## Ni2CaF6 [P-31m, no. 162]
r2SCAN+U results
heat of formation: -2.94 eV/atom

## Ca2NH [Fd-3m]
DFT (r2SCAN) results
heat of formation: -0.94 eV/atom

## ZrSi2 [Cmcm, no. 63]
DFT (r2SCAN) results
heat of formation: -0.66 eV/atom
expt.: formation enthalpy -159 kJ/mol (C49, 298 K)

## Sn2BaF6 [C2/c, no. 15]
DFT (r2SCAN) results
heat of formation: -3.03 eV/atom

## Li4Be3P3O12Br [P-43n, no. 218]
DFT (r2SCAN) results
heat of formation: -2.65 eV/atom

## Ag3BO3 [R32, no. 155]
DFT (r2SCAN) results
heat of formation: -0.97 eV/atom

## colquiriite-type NiCaLiF6
r2SCAN+U results
heat of formation: -2.96 eV/atom

## WSe2 [P63mc]
r2SCAN+rVV10 results
heat of formation: -0.61 eV/atom
expt.: WSe2 (P63/mmc): formation enthalpy -190.2 kJ/mol (298.15 K, third-law evaluation of vapour pressures at 1173-1423 K, uncertainty 10 kJ/mol, Knudsen effusion)

## W3P [I-42m, no. 121]
DFT (r2SCAN) results
heat of formation: -0.11 eV/atom

## scheelite-type TcAgO4
DFT (r2SCAN) results
heat of formation: -1.23 eV/atom

## Be3ZnO4 [I-42m, no. 121]
DFT (r2SCAN) results
heat of formation: -2.56 eV/atom